Calculated properties

Crystal	Case	Functional	Remark	E_FS − E_IS [eV]
a Ge dangling bond (backed by two Ge and one O) near the interface of HfO2 on Ge(001)	0.4 Å into the Ge from interface 2, the lower (001) face of Ge against HfO2, total charge 0, reaction: Ge-H + H2O → Ge-OH + H2	r2SCAN	one path at one site in one model; an end point may not be fully relaxed; may include a change elsewhere in the stack; the path dips below its start; not checked against measurements	-0.25
O vacancy near the a-SiO2/monolayer-MoS2 interface	4.5 Å into the amorphous SiO2 from interface 1, total charge 0, reaction: Si-Si + a free H atom → Si• + H-Si, or a bridge of H	r2SCAN+rVV10	one path at one site in one model; may include a change elsewhere in the stack; the start was held apart, and is no minimum; not checked against measurements	-0.79